Calculated properties

At the harmonic transition-state theory on rev-vdW-DF2 level, the reaction SiH3N(CH3)2* → SiH2N(CH3)2* + H* on Si-terminated CoSi2(111) precovered with 3.6 N(CH3)2 per nm² (1.12 nm² cell) (remark: this method missed its lab check on clean surfaces' barriers; may be too fast, as any rise to the separated fragments isn't counted) shows a log10 of the forward rate constant in s⁻¹ (200 °C) of 4.4, a log10 of the forward rate constant in s⁻¹ (300 °C) of 5.6, a log10 of the forward rate constant in s⁻¹ (400 °C) of 6.5 and a log10 of the reaction probability per collision from the gas (300 °C, if the layer doesn't block it) of -7.2.
At the harmonic transition-state theory on r²SCAN+rVV10//rev-vdW-DF2 level, the reaction RhO(EtCp)* → RhO* + (EtCp)* on Rh(100) (remark: the same calculation in rev-vdW-DF2 missed its lab check on barriers; a bond is so stretched that an adsorbate may be little more than its pieces; further bonds break past the saddle) shows a log10 of the forward rate constant in s⁻¹ (200 °C) of 6.6, a log10 of the forward rate constant in s⁻¹ (300 °C) of 7.6 and a log10 of the forward rate constant in s⁻¹ (400 °C) of 8.3.
According to harmonic transition-state theory on RPBE//rev-vdW-DF2, the reaction Ni(iPr-amd)* → Ni(CH3CH(CH3)NC(CH3)NC(CH3)CH3)* + H* on Al-terminated Ni2Al3(10-11) (iPr-amd: N,N'-diisopropylacetamidinate) (remark: the barrier may be too low, as DFT didn't follow the whole path) has a log10 of the forward rate constant in s⁻¹ (200 °C) of -4.4, a log10 of the forward rate constant in s⁻¹ (300 °C) of -1.5, a log10 of the forward rate constant in s⁻¹ (400 °C) of 0.6 and a log10 of the backward rate constant in s⁻¹ (300 °C, per site at unit coverages) of -5.5.
According to harmonic transition-state theory on rev-vdW-DF2, Mo(OH)Cl₄_ads → MoOCl₄_ads + H_ads on silicon-terminated Mo₅Si₃(110) (remark: this method missed its lab check on barriers) has a log10 of the forward rate constant in s⁻¹ (200 °C) of 5.9, a log10 of the forward rate constant in s⁻¹ (300 °C) of 7.1, a log10 of the forward rate constant in s⁻¹ (400 °C) of 8.0 and a log10 of the backward rate constant in s⁻¹ (300 °C, per site at unit coverages) of 4.8.
According to harmonic transition-state theory on RPBE//rev-vdW-DF2, the reaction Al(CH3)3* + ZrBr4* → Al(CH3)3Br* + ZrBr3* on Al-terminated D023-ZrAl3(110) (remark: close to its periodic image, so may depend on the cell's size) has a log10 of the forward rate constant in s⁻¹ (200 °C, per site at unit coverages) of -4.5, a log10 of the forward rate constant in s⁻¹ (300 °C, per site at unit coverages) of -1.4, a log10 of the forward rate constant in s⁻¹ (400 °C, per site at unit coverages) of 0.8 and a log10 of the backward rate constant in s⁻¹ (300 °C, per site at unit coverages) of 1.1.
According to harmonic transition-state theory on optB88-vdW//rev-vdW-DF2, the reaction MoCl* → Mo* + Cl* on Si-terminated Mo3Si(110) precovered with 5.9 O per nm² (1.35 nm² cell) (remark: the same calculation in rev-vdW-DF2 missed its lab check on clean surfaces' barriers; the barrier may be too high, as the path starts above the reactants' lowest state; the layer rearranges into a higher form than its reference, and a lower one may exist) has a log10 of the forward rate constant in s⁻¹ (200 °C) of 0.3, a log10 of the forward rate constant in s⁻¹ (300 °C) of 2.4 and a log10 of the forward rate constant in s⁻¹ (400 °C) of 3.9.
At the harmonic transition-state theory on optB88-vdW//rev-vdW-DF2 level, *N₂H₄ → *NH₂NH + *H on Mo(321) predosed with bromine to 6.3 atoms nm⁻² (lateral cell area: 1.11 nm²) (remark: the same calculation in rev-vdW-DF2 missed its lab check on clean surfaces' barriers; the barrier may be too high, as the path starts above the reactants' lowest state) shows a log10 of the forward rate constant in s⁻¹ (200 °C) of 6.4, a log10 of the forward rate constant in s⁻¹ (300 °C) of 7.5, a log10 of the forward rate constant in s⁻¹ (400 °C) of 8.3 and a log10 of the backward rate constant in s⁻¹ (300 °C, per site at unit coverages) of -0.2.
According to harmonic transition-state theory on r²SCAN+rVV10//rev-vdW-DF2, the surface reaction Ta(CH₃O)₄(a) → Ta(CH₃O)₃(a) + CH₃O(a) on Al-terminated Al₃Ta(110) with O preadsorbed at 10.8 atoms nm⁻² (lateral cell area: 1.4 nm²) (remark: the same calculation in rev-vdW-DF2 missed its lab check on clean surfaces' barriers; the surface itself rearranges; the layer rearranges into a lower form than its reference; the layer has a lower arrangement that the search missed; the barrier may be too high, as the path starts above the reactants' lowest state; the saddle has no imaginary mode on a rigid slab; counts from the reactant's rearranged layer; the barrier may be too low, as DFT didn't follow the whole path) has a log10 of the forward rate constant in s⁻¹ (200 °C) of -3.5, a log10 of the forward rate constant in s⁻¹ (300 °C) of -0.5 and a log10 of the forward rate constant in s⁻¹ (400 °C) of 1.6.
According to harmonic transition-state theory on optB88-vdW//rev-vdW-DF2, the reaction Ru(Me-amd)2(CO)2* → Ru(Me-amd)(CO)2* + Me-amd* on Ru(10-15) precovered with 23.6 B per nm² (1.69 nm² cell, Me-amd: N,N'-dimethylacetamidinate) (remark: the same calculation in rev-vdW-DF2 missed its lab check on clean surfaces' barriers; the search may have missed a lower arrangement of the layer; the barrier may be too low, as DFT didn't follow the whole path) has a log10 of the forward rate constant in s⁻¹ (200 °C) of -1.5, a log10 of the forward rate constant in s⁻¹ (300 °C) of 1.0, a log10 of the forward rate constant in s⁻¹ (400 °C) of 2.8, a log10 of the backward rate constant in s⁻¹ (300 °C, per site at unit coverages) of -31.7 and a log10 of the reaction probability per collision from the gas (300 °C) of 0.0.
According to harmonic transition-state theory on r²SCAN+rVV10//rev-vdW-DF2, the elementary step Rh(CH₂CHCH₂)(CO)₂* → Rh(CH₂CHCH)(CO)₂* + H* on RhAl(110) (Al/Rh termination, Rh precoverage 15.8 nm⁻²) (lateral cell area: 1.01 nm²) (remark: the same calculation in rev-vdW-DF2 missed its lab check on clean surfaces' barriers; it may split as it lands; may be too fast, as any rise to the separated fragments isn't counted) has a log10 of the forward rate constant in s⁻¹ (200 °C) of 12.5, a log10 of the forward rate constant in s⁻¹ (300 °C) of 12.6 and a log10 of the forward rate constant in s⁻¹ (400 °C) of 12.6.
At the harmonic transition-state theory on r²SCAN+rVV10//rev-vdW-DF2 level, the reaction Mo(N(CH3)2)4* → Mo(N(CH3)2)3* + N(CH3)2* on Si-terminated tetragonal MoSi2(112) precovered with 1.2 N(CH3)2 per nm² (lateral cell area: 1.65 nm²) (remark: the same calculation in rev-vdW-DF2 missed its lab check on clean surfaces' barriers; the saddle has no imaginary mode on a rigid slab; the barrier may be too low, as DFT didn't follow the whole path) shows a log10 of the forward rate constant in s⁻¹ (200 °C) of 13.0, a log10 of the forward rate constant in s⁻¹ (300 °C) of 13.1, a log10 of the forward rate constant in s⁻¹ (400 °C) of 13.1, a log10 of the backward rate constant in s⁻¹ (300 °C, per site at unit coverages) of -10.4 and a log10 of the reaction probability per collision from the gas (300 °C, if the layer doesn't block it) of 0.0.
According to harmonic transition-state theory on RPBE//rev-vdW-DF2, the reaction Al(CH3)2I* → Al(CH3)I* + CH3* on Al/Cu-terminated η2-CuAl(001) (axes b < c < a) has a log10 of the forward rate constant in s⁻¹ (200 °C) of 11.5, a log10 of the forward rate constant in s⁻¹ (300 °C) of 11.8, a log10 of the forward rate constant in s⁻¹ (400 °C) of 12.0, a log10 of the backward rate constant in s⁻¹ (300 °C, per site at unit coverages) of 8.8 and a log10 of the reaction probability per collision from the gas (300 °C) of -0.4.
At the harmonic transition-state theory on optB88-vdW//rev-vdW-DF2 level, dissociation of adsorbed SiH₃CH₃ into adsorbed CH₃ and SiH₃ on the Si-terminated (112) surface of tetragonal WSi₂ carrying 12.9 O atoms per nm² (lateral cell area: 1.24 nm²) (remark: the same calculation in rev-vdW-DF2 missed its lab check on clean surfaces' barriers; the surface itself rearranges; the layer rearranges into a higher form than its reference, and a lower one may exist; may include a further rebuilding of the surface) shows a log10 of the forward rate constant in s⁻¹ (200 °C) of -25.1, a log10 of the forward rate constant in s⁻¹ (300 °C) of -18.6, a log10 of the forward rate constant in s⁻¹ (400 °C) of -14.1, a log10 of the backward rate constant in s⁻¹ (300 °C, per site at unit coverages) of -18.5 and a log10 of the reaction probability per collision from the gas (300 °C, if the layer doesn't block it) of -28.8.
At the harmonic transition-state theory on rev-vdW-DF2 level, the elementary step CHCHCHCHCCH* → CHCHCHCH* + CHC* on HfN(100) with mixed Hf/N termination (remark: this method missed its lab check on barriers; a much lower path may exist) shows a log10 of the forward rate constant in s⁻¹ (200 °C) of -0.6, a log10 of the forward rate constant in s⁻¹ (300 °C) of 1.8, a log10 of the forward rate constant in s⁻¹ (400 °C) of 3.5 and a log10 of the backward rate constant in s⁻¹ (300 °C, per site at unit coverages) of 7.1.
At the harmonic transition-state theory on optB88-vdW//rev-vdW-DF2 level, the reaction Zr(MeCp)2* + H* → Zr(MeCp)* + MeCpH* on Si-terminated ZrSi2(021) (axes c < a < b) (MeCpH: 1-methylcyclopentadiene) (remark: the same calculation in rev-vdW-DF2 missed its lab check on barriers; the saddle is only one stage's, and another may be higher; DFT didn't follow the whole path) shows a log10 of the forward rate constant in s⁻¹ (200 °C, per site at unit coverages) of -8.9, a log10 of the forward rate constant in s⁻¹ (300 °C, per site at unit coverages) of -5.0, a log10 of the forward rate constant in s⁻¹ (400 °C, per site at unit coverages) of -2.3 and a log10 of the backward rate constant in s⁻¹ (300 °C, per site at unit coverages) of -4.5.
According to harmonic transition-state theory on rev-vdW-DF2, breakdown of N₂ already adsorbed on mixed silicon/titanium-terminated Ti₅Si₃(0001) into 2 adsorbed nitrogen atoms (remark: this method missed its lab check on barriers; the program warned about an electronic state) has a log10 of the forward rate constant in s⁻¹ (200 °C) of 5.9, a log10 of the forward rate constant in s⁻¹ (300 °C) of 7.2, a log10 of the forward rate constant in s⁻¹ (400 °C) of 8.1 and a log10 of the reaction probability per collision from the gas (300 °C) of 0.0.